- germanium, Ga-vacancy complex (VGe–GaGe), at the measured lattice, charge 0, spin 1/2, about Cs symmetry, nucleus: Ge with 4 Ge at 2.45 to 2.46 Å, 4.15 Å from the atom with the most spin, mean of 2 alike: r²SCAN on HSE06 geometries (remark: sensitive to the k-mesh; rough, as it's sensitive to the k-mesh; the isotropic part lacks core polarization) isotropic ⁷³Ge hyperfine coupling a -13.9 MHz, axial ⁷³Ge hyperfine coupling b (A∥ = a + 2b) -1.95 MHz
- cobalt disilicide [Fm-3m], fluorite, sheared on the (111) plane in the [11-2] direction, all other stresses relaxed to zero: r²SCAN (remark: not checked against measurements; in r2SCAN an instability sets in before the peak) engineering shear strain at the peak stress 31.5 %
- α-cristobalite SiO2(101) with 4.9 single silanols per nm², band of the Si-O stretch of OH bonded to Si (mixed with the motion of the slab's own bonds; bend of OH bonded to Si; the higher in wavenumber of 2 such; 5 modes per cell) at the reacting site before the step Sn-O-H* + HfCl4 → Sn-O-HfCl3* + HCl (earlier: SnCl4 binds at O-H and loses Cl as HCl, then H2O replaces the grafted group's Cl with OH, releasing HCl (three times)), 1.6 nm² cell: r²SCAN+rVV10 (remark: not checked against measurements) infrared intensity (per cell, field normal to the surface) 170 km/mol
- rutile titanium dioxide [P4_2/mnm], vanadium atom occupying a Ti lattice site, charge 0, spin 1/2, about C2v symmetry, nucleus: Ti with 6 O at 1.94 to 1.98 Å, 3.58 Å from the atom with the most spin, mean of 4 alike: DD-PBE0 on HSE06 geometries (remark: hardly checked against measurements for such a metal; its structure isn't quite that of the measured centre) isotropic ⁴⁷Ti hyperfine coupling a -2.34 MHz, axial ⁴⁷Ti hyperfine coupling b (A∥ = a + 2b) -0.33 MHz
- cleavage of Si3H8* into SiH3SiH2SiH2* + H* on a tetragonal MoSi2(112) slab terminated by Si and pre-covered by 2.4 (CH3)3CN per nm², A = 1.65 nm²: r²SCAN+rVV10//rev-vdW-DF2 (remark: not checked against measurements) reaction energy (each species adsorbed separately) -0.98 eV
- diamond (carbon), substitutional Au (AuC), charge -2, spin 1/2, about Cs symmetry, nucleus: C with 4 C at 1.52 to 1.55 Å, 5.36 Å from the atom with the most spin: PBEsol on HSE06 geometries isotropic ¹³C hyperfine coupling a 17.1 MHz, axial ¹³C hyperfine coupling b (A∥ = a + 2b) 1.21 MHz, net spin on the atom (in its Voronoi cell) 0.010 electrons
- a-Si2N2O carrying 1.7 NH2, 3.4 OH and 3.4 NH groups per square nanometre, O atom (bonded to N and Si of the surface) of adsorbed atomic O, 0.85 nm⁻² coverage: HSE06 ΔSCF on r²SCAN+rVV10 geometries (remark: not checked against measurements; one small patch, and a learned potential made the glass; the surface is metastable, as it has a lower form; a bond of the surface opens) core-level O 1s binding-energy shift (relative to O bonded to 2 H in gaseous H2O) -2.76 eV
- molybdenum monocarbide [P-6m2], F at a vacancy trap on the Mo sublattice: r²SCAN (remark: not checked against measurements) log10 of the vacancies per host atom needed to trap half of the F (100 °C) -54.6, log10 of the vacancies per host atom needed to trap half of the F (400 °C) -30.6, log10 of the vacancies per host atom needed to trap half of the F (800 °C) -19.5
- Al(CH3)3 adsorbed on Al/Cu-terminated θ-CuAl2(101): detailed balance with unit sticking on rev-vdW-DF2 (remark: this method missed its lab check on binding energies; some starts fell apart, so it may be short-lived) log10 of the desorption rate constant in s⁻¹ (200 °C) 8.7, log10 of the desorption rate constant in s⁻¹ (300 °C) 10.1, log10 of the desorption rate constant in s⁻¹ (400 °C) 11.1
- Si2H6* + Br* → SiH3SiH2* + HBr* on TaSi2(10-12) (Si termination, precovered with 7.9 Br per nm²), A = 1.53 nm²: rev-vdW-DF2 (remark: the layer has a lower arrangement that the search missed; the barrier may be too high, as the path starts above the reactants' lowest state; the surface itself rearranges; the layer rearranges into a higher form than its reference, and a lower one may exist; may include a further rebuilding of the surface) Si-H distance in the transition state (breaking bond) 1.71 Å, H-Br distance in the transition state (forming bond) 2.00 Å, magnitude of the transition state's imaginary frequency (rigid slab) 638 cm-1, net Bader charge on the adsorbate in the transition state -0.39 e, zero-point correction to the forward barrier -0.07 eV
- sapphire (alumina), Cl–Ca complex (ClO–CaAl), ground-state structure at each charge state q: DD-r²SCAN (remark: the supercell may bias an open shell's anisotropy; not checked against measurements) slope of the formation energy with tensile biaxial strain in the (001) plane (charge +1, Fermi level at the valence band top) -580 meV/%, slope of the formation energy with tensile strain under uniaxial stress along [100] (charge +1, Fermi level at the valence band top, minimum over orientations) -249 meV/%, slope of the formation energy with tensile strain under uniaxial stress along [100] (charge +1, Fermi level at the valence band top, maximum over orientations) -150 meV/%
- (0001) Al0.25Ga0.75N capped with Al2O3, Al atom (bonded to 4 O at 1.86 to 2.08 Å; 1.6 Å from the defect's centre; 4.1 Å into the amorphous Al2O3 from the interface at the Ga face (0001) of Al0.25Ga0.75N) at an O vacancy (charge 0; 3.6 Å into the amorphous Al2O3 from the interface at the Ga face (0001) of Al0.25Ga0.75N) in a stack: r²SCAN ΔSCF on HSE06 geometries (remark: atoms' shifts narrowly missed their lab check; one small model of the interface; the glass has partly ordered; the frozen core made Al's shifts 12% off in test molecules; includes this model's interface dipole) core-level Al 2p binding-energy shift (relative to the mean line inside the Al0.25Ga0.75N without the defect) 0.37 eV
- (Ba, W)-codoped t-HfO2 (P42/nmc) with dopants on 3.12% and 3.12% of cation sites, respectively, σ = 0, single SQS configuration, Hf30BaWO64: r²SCAN+rVV10 (remark: the tetragonal cell is distorted, and is tetragonal only on average) effective coordination number of Ba 7.9, mean bond length of Ba 2.529 Å, effective coordination number of Hf 6.5, mean bond length of Hf 2.132 Å, effective coordination number of W 5.0, mean bond length of W 1.877 Å
- Al(C2H5)3_ad → Al(C2H5)2_ad + C2H5_ad on Cl-precovered RuAl(100) (Al-term., 5.6 Cl_ad/nm²), A = 1.07 nm²: r²SCAN+rVV10//rev-vdW-DF2 (remark: the same calculation in rev-vdW-DF2 missed its lab check on clean surfaces' barriers; the search may have missed a lower arrangement of the layer; any barrier to entering the layer is left out) energy of the transition state relative to the gas-phase reactant -1.57 eV
- h-boron nitride, vacancy–Si complex (VB–SiB), -2 charge state, lattice parameters fixed at experimental values: r²SCAN Bader charge of N (one atom 2.7 Å from the defect's centre) -2.27 e, Bader charge of B (one atom 2.7 Å from the defect's centre) 2.20 e, Bader charge of N (mean over 2 atoms 2.8 Å from the defect's centre) -2.22 e, Bader charge of N (one atom 3.0 Å from the defect's centre) -2.17 e, Bader charge of B (one atom 3.1 Å from the defect's centre) 2.22 e, Bader charge of N (one atom 3.3 Å from the defect's centre) -2.22 e
- first transition structure for H3O⁺-assisted scission of the Al-O bond of Al(OH)F(H2O)-OAl(OH)2(H2O), a molecular model of Al2O3, by HF in water, 3 further explicit waters, etchant at 1 mol/L, its parts already together, a path on which the metal first binds the new group; at this point: Al-F forms: B3LYP-D4/C-PCM Al-O distance (bond to the leaving group) 1.814 Å, magnitude of the imaginary frequency 119 cm-1, Al-F distance (forming bond) 2.617 Å, angle between the forming bond and the bond to the leaving group 79 degrees